HfZrO4 in P21/m by DFT-r2SCAN -> ⟨d<sub>NN</sub>⟩ (Zr site, 7-fold coordination) 2.167 Å